Computed values

Within r²SCAN, an O atom (bonded to 2 In and 1 Ga; 3.40 Å from the defect) at an O vacancy (charge 0; the missing O was bonded to 4 In; nearest metals In at 1.8 Å, In at 1.9 Å, In at 1.9 Å, In at 3.6 Å and In at 3.7 Å) in a-In–Ga–Zn–O with cation ratio In:Ga:Zn = 5:1:3 (remark: such values missed their lab check; a learned potential made the glass) is found to have a quadrupole coupling C_Q of ¹⁷O of 4.60 MHz and a field-gradient asymmetry η of 0.28.
An O atom (bonded to 2 In, 1 Ga and 1 Zn; 3.42 Å from the defect) at an O vacancy (charge 0; the missing O was bonded to 2 In and 1 Ga; nearest metals Ga at 1.5 Å, In at 2.4 Å, In at 2.5 Å, Zn at 2.9 Å and Ga at 2.9 Å) in amorphous In-Ga-Zn oxide (In:Ga:Zn = 2:3:1) was studied in HSE06 on r2SCAN geometries (remark: such values missed their lab check; a learned potential made the glass), where its quadrupole coupling C_Q of ¹⁷O equals -3.20 MHz.
An O atom (neighbours Ga at 1.81 Å (which has 4 O), Zn at 1.88 Å (4 O), In at 2.10 Å (5 O); 3.72 Å from the defect) at an O vacancy with one H 3.6 Å away (charge -1; as H on metal; the missing O was bonded to 2 In and 1 Zn; the metals nearest to the vacant site are Zn at 1.4 Å, Ga at 1.5 Å, In at 2.4 Å, Zn at 2.9 Å and Zn at 3.5 Å) in non-crystalline InGaZnO₄ formed by cooling at 3 kelvin per picosecond was studied in LAK on r2SCAN geometries (remark: such values missed their lab check; a learned potential made the glass; metals trap two of the electrons, and in HSE06 such forms are almost never as stable as charge +1), where its quadrupole coupling C_Q of ¹⁷O equals 5.20 MHz and its field-gradient asymmetry η equals 0.39.
Within HSE06 on r2SCAN geometries, an O atom (bonded to 2 In and 2 Zn at 2.06 to 2.13 Å) in amorphous InZnO_x (In/Zn = 1/2) (defect-free, quenched sample 6) (remark: such values missed their lab check; a learned potential made the glass) is found to have a quadrupole coupling C_Q of ¹⁷O of 1.92 MHz.
Within HSE06 on r2SCAN geometries, an O atom (bonded to 1 In and 3 Zn; 3.83 Å from the defect) at interstitial H (charge -1; as H on metal; nearest metals Zn at 1.6 Å, Zn at 1.7 Å, Zn at 2.8 Å, Zn at 3.1 Å and Zn at 3.2 Å) in amorphous In-Zn oxide (In:Zn = 1:3) (remark: such values missed their lab check; a learned potential made the glass; usually not the lowest form at this charge; includes a lasting rearrangement of the glass) is found to have a quadrupole coupling C_Q of ¹⁷O of -1.73 MHz.
Within HSE06 on r2SCAN geometries, an O atom (bonded to 1 In and 3 Zn; to 1 In, 1 Ga and 2 Zn without the defect; 1.92 Å from the defect) at an O vacancy with two H 3.6 and 3.9 Å away (charge +2; as one H on metal and a hydroxyl; the missing O was bonded to 1 In and 3 Zn; the metals nearest to the vacant site are Zn at 1.7 Å, Zn at 2.2 Å, Zn at 2.2 Å, In at 2.5 Å and Zn at 3.0 Å) in a-In–Ga–Zn–O with cation ratio In:Ga:Zn = 2:1:3 (remark: such values missed their lab check; a learned potential made the glass) is found to have a quadrupole coupling C_Q of ¹⁷O of 1.65 MHz.
Within r²SCAN, an O atom (bonded to 2 In and 1 Ga at 1.84 to 2.13 Å) in amorphous InGaO_x (In/Ga = 2/1) (defect-free, quenched sample 7) (remark: such values missed their lab check; a learned potential made the glass) is found to have a quadrupole coupling C_Q of ¹⁷O of 4.26 MHz and a field-gradient asymmetry η of 0.46.
Within r²SCAN, an O atom (bonded to 3 In and 1 Zn; 2.32 Å from the defect) at an O vacancy (charge 0; the missing O was bonded to 3 In; nearest metals In at 2.3 Å, In at 2.3 Å, In at 2.4 Å, In at 2.8 Å and In at 3.2 Å) in amorphous InZnO_x (In/Zn = 5/1) (remark: such values missed their lab check; a learned potential made the glass; the sign means little, as η is near 1) is found to have a quadrupole coupling C_Q of ¹⁷O of -3.03 MHz and a field-gradient asymmetry η of 0.97.
Within HSE06 on r2SCAN geometries, an O atom (bonded to 3 In and 1 Zn; 2.76 Å from the defect) at an O vacancy (charge +2; the missing O was bonded to 2 In and 2 Zn; nearest metals In at 2.2 Å, Zn at 2.3 Å, Zn at 2.5 Å, In at 2.7 Å and Zn at 2.9 Å) in amorphous In-Zn oxide (In:Zn = 1:1) (remark: such values missed their lab check; a learned potential made the glass; includes a lasting rearrangement of the glass) is found to have a quadrupole coupling C_Q of ¹⁷O of -4.23 MHz.
Within r²SCAN, an O atom (bonded to 3 Ga; 3.07 Å from the defect) at an O vacancy (charge +2; the missing O was bonded to 2 Ga and 1 Zn; nearest metals Zn at 2.6 Å, Zn at 3.0 Å, Ga at 3.1 Å, Ga at 3.2 Å and Ga at 3.6 Å) in amorphous Ga-Zn oxide (Ga:Zn = 2:1) (remark: such values missed their lab check; a learned potential made the glass) is found to have a quadrupole coupling C_Q of ¹⁷O of 6.04 MHz and a field-gradient asymmetry η of 0.36.
An O atom (bonded to 3 Ga; 2.46 Å from the defect) at interstitial H (charge -1; as a hydroxyl; nearest metals Ga at 2.4 Å, Ga at 2.5 Å, Ga at 2.5 Å, Ga at 2.7 Å and Ga at 2.8 Å) in amorphous InGaO_x (In/Ga = 1/5) was studied in r²SCAN (remark: such values missed their lab check; a learned potential made the glass; metals trap two of the electrons, and in HSE06 such forms are almost never as stable as charge +1), where its quadrupole coupling C_Q of ¹⁷O equals 4.01 MHz and its field-gradient asymmetry η equals 0.51.
Within HSE06 on r2SCAN geometries, an O atom (bonded to 3 In and 1 Ga; to 2 In and 1 Ga without the defect; 3.97 Å from the defect) at an O vacancy (charge +2; the missing O was bonded to 1 In and 2 Ga; nearest metals In at 1.9 Å, Ga at 2.2 Å, Ga at 2.7 Å, Ga at 3.4 Å and Ga at 3.5 Å) in a-In–Ga–Zn–O with cation ratio In:Ga:Zn = 3:2:1 (remark: such values missed their lab check; a learned potential made the glass; includes a lasting rearrangement of the glass) is found to have a quadrupole coupling C_Q of ¹⁷O of 1.91 MHz.
An O atom (bonded to 4 In; 2.31 Å from the defect) at interstitial H (charge +1; as a hydroxyl; nearest metals In at 2.4 Å, In at 2.4 Å, In at 2.5 Å, In at 2.7 Å and In at 3.5 Å) in In₂O₃ in the amorphous phase was studied in HSE06 on r2SCAN geometries (remark: such values missed their lab check; a learned potential made the glass; the structure isn't a minimum in HSE06; the sign means little, as η is near 1), where its quadrupole coupling C_Q of ¹⁷O equals -2.01 MHz.
Within HSE06 on r2SCAN geometries, an O atom (neighbours Ga at 1.86 Å (which has 4 O), Ga at 1.95 Å (4 O), In at 2.06 Å (6 O); 2.61 Å from the defect) at an O vacancy holding two H (charge 0; as two H on metals; the missing O was bonded to 2 In and 1 Ga; nearest metals Ga at 1.7 Å, In at 2.2 Å, In at 2.2 Å, In at 3.6 Å and Ga at 3.7 Å) in amorphous InGaO_x (In/Ga = 1/1) (remark: such values missed their lab check; a learned potential made the glass) is found to have a quadrupole coupling C_Q of ¹⁷O of 6.16 MHz and a field-gradient asymmetry η of 0.15.
An O atom (neighbours Ga at 1.80 Å (which has 4 O), Zn at 1.89 Å (4 O), In at 2.19 Å (6 O); 3.69 Å from the defect) at interstitial H (charge -1; as H on metal; nearest metals Zn at 1.7 Å, In at 1.8 Å, Ga at 2.8 Å, Ga at 2.9 Å and Ga at 3.4 Å) in a-In–Ga–Zn–O with cation ratio In:Ga:Zn = 1:4:1 was studied in LAK on r2SCAN geometries (remark: such values missed their lab check; a learned potential made the glass; usually not the lowest form at this charge), where its quadrupole coupling C_Q of ¹⁷O equals 5.31 MHz and its field-gradient asymmetry η equals 0.63.
An O atom (bonded to 1 Ga and 2 Zn; 3.16 Å from the defect) at interstitial H (charge -1; as a hydroxyl; nearest metals Ga at 2.4 Å, Zn at 2.5 Å, Zn at 2.5 Å, Zn at 2.7 Å and Zn at 2.7 Å) in amorphous GaZnO_x (Ga/Zn = 1/2) was studied in LAK on r2SCAN geometries (remark: such values missed their lab check; a learned potential made the glass; metals trap two of the electrons, and in HSE06 such forms are almost never as stable as charge +1; includes a lasting rearrangement of the glass), where its quadrupole coupling C_Q of ¹⁷O equals 4.59 MHz.
Within HSE06 on r2SCAN geometries, an O atom (bonded to 4 In; 2.88 Å from the defect) at an O vacancy holding one H (charge -1; as H on metal; the missing O was bonded to 3 In; nearest metals In at 2.0 Å, In at 2.1 Å, In at 2.3 Å, In at 3.1 Å and In at 3.3 Å) in amorphous In-Ga-Zn oxide (In:Ga:Zn = 4:1:1) (remark: such values missed their lab check; a learned potential made the glass; metals trap two of the electrons, and in HSE06 such forms are almost never as stable as charge +1; includes a lasting rearrangement of the glass) is found to have a quadrupole coupling C_Q of ¹⁷O of 1.87 MHz.
Within LAK on r2SCAN geometries, an O atom (bonded to 1 In, 1 Ga and 1 Zn; 2.52 Å from the defect) at an O vacancy with one H 2.5 Å away (charge -1; as H on metal; the missing O was bonded to 2 In, 1 Ga and 1 Zn; the metals nearest to the vacant site are In at 1.8 Å, In at 1.9 Å, Ga at 2.3 Å, Zn at 2.5 Å and Zn at 3.7 Å) in a-In–Ga–Zn–O with cation ratio In:Ga:Zn = 1:3:2 (remark: such values missed their lab check; a learned potential made the glass; metals trap two of the electrons, and in HSE06 such forms are almost never as stable as charge +1) is found to have a quadrupole coupling C_Q of ¹⁷O of 5.09 MHz.
An O atom (bonded to 4 Zn; 3.10 Å from the defect) at interstitial H (charge +1; as a hydroxyl; nearest metals Zn at 2.4 Å, Zn at 2.5 Å, Zn at 2.6 Å, Zn at 2.6 Å and Ga at 2.8 Å) in amorphous GaZnO_x (Ga/Zn = 1/5) was studied in LAK on r2SCAN geometries (remark: such values missed their lab check; a learned potential made the glass), where its quadrupole coupling C_Q of ¹⁷O equals -2.01 MHz.
Within r²SCAN, an O atom (bonded to 2 In and 1 Ga at 1.81 to 2.35 Å) in amorphous In-Ga oxide (In:Ga = 1:2) (defect-free, quenched sample 7) (remark: such values missed their lab check; a learned potential made the glass; the sign means little, as η is near 1) is found to have a quadrupole coupling C_Q of ¹⁷O of 4.63 MHz and a field-gradient asymmetry η of 0.93.
An O atom (bonded to 1 In and 2 Zn; 2.92 Å from the defect) at interstitial H (charge -1; as H on metal; nearest metals Zn at 1.6 Å, Zn at 1.7 Å, Zn at 2.9 Å, Zn at 3.1 Å and Zn at 3.2 Å) in a-In–Ga–Zn–O with cation ratio In:Ga:Zn = 1:3:6 was studied in HSE06 on r2SCAN geometries (remark: such values missed their lab check; a learned potential made the glass; usually not the lowest form at this charge; includes a lasting rearrangement of the glass), where its quadrupole coupling C_Q of ¹⁷O equals 4.64 MHz.
An O atom (bonded to 1 In, 1 Ga and 2 Zn; 3.40 Å from the defect) at interstitial H (charge -1; as H on metal; nearest metals In at 1.8 Å, In at 1.9 Å, Zn at 2.7 Å, Zn at 3.0 Å and In at 3.2 Å) in a-In–Ga–Zn–O with cation ratio In:Ga:Zn = 2:1:1 was studied in r²SCAN (remark: such values missed their lab check; a learned potential made the glass; usually not the lowest form at this charge), where its quadrupole coupling C_Q of ¹⁷O equals 3.70 MHz and its field-gradient asymmetry η equals 0.74.
Within HSE06 on r2SCAN geometries, an O atom (bonded to 4 In; 3.21 Å from the defect) at interstitial H (charge -1; as H on metal; nearest metals In at 1.7 Å, In at 2.1 Å, In at 2.9 Å, Ga at 3.0 Å and In at 3.6 Å) in amorphous InGaO_x (In/Ga = 3/1) (remark: such values missed their lab check; a learned potential made the glass; usually not the lowest form at this charge; includes a lasting rearrangement of the glass) is found to have a quadrupole coupling C_Q of ¹⁷O of -2.21 MHz.
Within HSE06 on r2SCAN geometries, an O atom (bonded to 2 Ga and 1 Zn at 1.80 to 1.98 Å) in amorphous GaZnO_x (Ga/Zn = 1/1) (defect-free, quenched sample 4) (remark: such values missed their lab check; a learned potential made the glass) is found to have a quadrupole coupling C_Q of ¹⁷O of 4.79 MHz.